Computed values

Calculations on CaLaPd5As2 (#123) with r2SCAN+D3(BJ) yield a near-Fermi-level density of states (DOS, window half-width ≈ 0.4 eV) of 0.285 states/eV per atom.
With r2SCAN+rVV10, we obtain for the point defect O_{i}⁰ in Ti3CrTe8 (#166) (supercell of 24 atoms) a near-Fermi-level density of states (DOS, window half-width ≈ 0.4 eV) of 0.373 states/eV per atom, a spin polarisation in the vicinity of the Fermi level of 7.33 %, a net μ_spin per cell of 5.76 Bohr magnetons and a highest spin magnetic moment among all atomic sites of 3.085 Bohr magnetons.
With LDA+U, we obtain for the point defect Cl_{B} in PdNi2B (#63) (1 in every 6 substituted) a near-Fermi-level density of states (DOS, window half-width ≈ 0.4 eV) of 0.497 states/eV per atom.
Calculations on a neutral Y-on-Ni antisite (site 1 of 3) in Y2Ni4AuAs3 (P-4m2) (30-atom cell) with DFT (PBEsol) yield a near-Fermi-level density of states (DOS, window half-width ≈ 0.4 eV) of 0.507 states/eV per atom.
Calculations on the point defect Ar_{i}⁰ in Sc2AsSe (#123) (supercell of 32 atoms) with r2SCAN+SOC yield a near-Fermi-level density of states (DOS, window half-width ≈ 0.4 eV) of 0.406 states/eV per atom.
Calculations on Ti substituting for Sc in Sc2Mn2CSi2 (I4/mmm) (1 in 10) with DFT (PBEsol) yield a near-Fermi-level density of states (DOS, window half-width ≈ 0.4 eV) of 0.797 states/eV per atom, a spin polarisation in the vicinity of the Fermi level of -2.89 %, a net μ_spin per cell of 5.646 Bohr magnetons and a highest spin magnetic moment among all atomic sites of 0.557 Bohr magnetons.
Calculations on the point defect Sn_{Ta} in TaNb2Ge6 (#21) (1 in every 4 substituted) with optPBE-vdW yield a near-Fermi-level density of states (DOS, window half-width ≈ 0.4 eV) of 0.392 states/eV per atom.
With DFT-LDA, we obtain for the point defect V_{Y}⁰ (site 1 of 2) in Y3MoC3 (#63) (supercell of 28 atoms) a near-Fermi-level density of states (DOS, window half-width ≈ 0.4 eV) of 0.273 states/eV per atom.
Calculations on a neutral Ga vacancy (next to 3 N and 1 P) in Ga5AlN3P3 (Cm) (36-atom cell) with DFT (PBEsol) yield a near-Fermi-level density of states (DOS, window half-width ≈ 0.4 eV) of 0.229 states/eV per atom.
Calculations on the point defect Fe_{Mn} in Ti2MnIr2CoAl2 (#115) (1 in every 4 substituted) with BEEF-vdW (remark: doubtful) yield a near-Fermi-level density of states (DOS, window half-width ≈ 0.4 eV) of 0.397 states/eV per atom, a spin polarisation in the vicinity of the Fermi level of 48.68 %, a net μ_spin per cell of 1.1 Bohr magnetons and a highest spin magnetic moment among all atomic sites of 0.699 Bohr magnetons.
Calculations on Co2PtNi8 (C2/m) with HISS yield a near-Fermi-level density of states (DOS, window half-width ≈ 0.4 eV) of 0.272 states/eV per atom.
Calculations on the point defect Zr_{Hf}⁰ in Hf3ZrN (#221) (supercell of 35 atoms) with r2SCAN+SOC yield a near-Fermi-level density of states (DOS, window half-width ≈ 0.4 eV) of 0.790 states/eV per atom.
With HSE06 hybrid DFT, we obtain for Zr substituting for Y in YAu4Zn3 (R-3m) (1 in 4) a near-Fermi-level density of states (DOS, window half-width ≈ 0.4 eV) of 0.324 states/eV per atom.
Calculations on Sr2InSn (P21/m) with DFT (PBEsol) yield a near-Fermi-level density of states (DOS, window half-width ≈ 0.4 eV) of 0.556 states/eV per atom.
With optB88-vdW, we obtain for the point defect V_{C}⁰ in Nb4MoCN4 (#156) (supercell of 40 atoms) a near-Fermi-level density of states (DOS, window half-width ≈ 0.4 eV) of 0.301 states/eV per atom.
With DFT (PBEsol), we obtain for Pt6Ni5P (#71) a near-Fermi-level density of states (DOS, window half-width ≈ 0.4 eV) of 1.311 states/eV per atom, a spin polarisation in the vicinity of the Fermi level of -37.97 % and a highest spin magnetic moment among all atomic sites of 0.676 Bohr magnetons.
With DFT (PBEsol), we obtain for Ca3Mg2NbO6 (#5) a near-Fermi-level density of states (DOS, window half-width ≈ 0.4 eV) of 0.467 states/eV per atom and an energy relative to the composition-weighted average of Mg5NbO6 and Ca5NbO6 in their C2/m forms of 29.98 meV/atom.
Calculations on PtAu15 (#187) with HSEsol yield a near-Fermi-level density of states (DOS, window half-width ≈ 0.4 eV) of 0.248 states/eV per atom.
Calculations on the point defect Cd_{Pd} in Pd4Ag3Cu (#12) (1 in every 16 substituted) with DFT (PBEsol) yield a near-Fermi-level density of states (DOS, window half-width ≈ 0.4 eV) of 0.561 states/eV per atom.
With HSE06 hybrid DFT, we obtain for the point defect Y_{i}⁰ in Y2Cu2Ga (#12) (supercell of 35 atoms) a near-Fermi-level density of states (DOS, window half-width ≈ 0.4 eV) of 0.577 states/eV per atom.
Calculations on the point defect In_{Y} in AlB2-type yttrium diboride (#191) (1 in every 8 substituted) with HSE06 hybrid DFT yield a near-Fermi-level density of states (DOS, window half-width ≈ 0.4 eV) of 0.249 states/eV per atom.
Calculations on the point defect Cd_{Pd} (next to 6 Al and 7 Pd) in Pd5Al3 (#55) (1 in every 20 substituted) with v2-sregTM yield a near-Fermi-level density of states (DOS, window half-width ≈ 0.4 eV) of 0.348 states/eV per atom.
With HSE06 hybrid DFT, we obtain for HfW3Mo4N8 (#6) a near-Fermi-level density of states (DOS, window half-width ≈ 0.4 eV) of 0.273 states/eV per atom.
Calculations on the point defect Si_{C} (site 2 of 3) in Zr7C3N4 (#8) (1 in every 9 substituted) with HSE06 hybrid DFT yield a near-Fermi-level density of states (DOS, window half-width ≈ 0.4 eV) of 0.202 states/eV per atom.
Calculations on YZnSn (P63/mmc) with mBEEF yield a near-Fermi-level density of states (DOS, window half-width ≈ 0.4 eV) of 0.185 states/eV per atom.
Calculations on the point defect Ca_{Nb} in C15 NbCo2 (#227) (1 in every 8 substituted) with DFT (PBEsol) yield a near-Fermi-level density of states (DOS, window half-width ≈ 0.4 eV) of 1.422 states/eV per atom.
Calculations on the point defect V_{O}⁰ in Ba2ScTiO6 (#225) (supercell of 30 atoms) with DFT (PBEsol) yield a near-Fermi-level density of states (DOS, window half-width ≈ 0.4 eV) of 0.448 states/eV per atom, a net μ_spin per cell of 0.000 Bohr magnetons and a highest spin magnetic moment among all atomic sites of 0.000 Bohr magnetons.
With r2SCAN+D3(BJ), we obtain for the point defect Zr_{Nb} in 1T-niobium ditelluride (1 in every 9 substituted) a near-Fermi-level density of states (DOS, window half-width ≈ 0.4 eV) of 0.574 states/eV per atom.
Calculations on Ti5TaSb2 (P-4m2) with DFT (PBEsol) yield a near-Fermi-level density of states (DOS, window half-width ≈ 0.4 eV) of 1.362 states/eV per atom.
With r2SCAN meta-GGA, we obtain for Zr6RhBi2 (#189) a near-Fermi-level density of states (DOS, window half-width ≈ 0.4 eV) of 0.765 states/eV per atom.
Calculations on the point defect V_{S}⁰ (site 6 of 9) in TaW4S9Te (#160) (supercell of 45 atoms) with rVV10 yield a near-Fermi-level density of states (DOS, window half-width ≈ 0.4 eV) of 0.139 states/eV per atom.
Calculations on Ag substituting for Zn in Ca3Mg7Zn2 (R-3m) (1 in 8) with r2SCAN+SOC yield a near-Fermi-level density of states (DOS, window half-width ≈ 0.4 eV) of 0.548 states/eV per atom.